polar orthorhombic (Pca21) ZrO2 with In on 6.25% of the cation sites and compensating vacancies on 1.56% of the O sites, (111) film at -2% biaxial strain, one quasi-random Zr30In2O63 cell by r2SCAN+rVV10 => average dynamical charge of In, Born (transverse) 3.66 e, average dynamical charge of Zr, Born (transverse) 5.34 e, average dynamical charge of O, Born (transverse) -2.66 e